DFT-r2SCAN predicts that TiAl (P4/mmm) (L10 structure, in tension along [100], other stresses relaxed) has an E (small strain) of 132 GPa. DFT-r2SCAN gives tetragonal SiO2 (silica) (P42/mnm, No. 136) (rutile-type, [100] uniaxial tension, all other stress components relaxed) an E (small strain) of 339 GPa. DFT-r2SCAN gives cubic CoSi (cobalt monosilicide) (P213, No. 198) (B20 structure, tension along [111], transverse stresses relaxed) an E (small strain) of 344 GPa. DFT-r2SCAN predicts that cubic AlAs (aluminum arsenide) (F-43m, No. 216) ([221] tensile deformation with full transverse and shear relaxation) has an E (small strain) of 129 GPa. DFT-r2SCAN predicts that hexagonal TiSi2 (titanium disilicide) (P6222, No. 180) (C40 structure, uniaxial tension along [0001], all other stress components relaxed) has an E (small strain) of 406 GPa.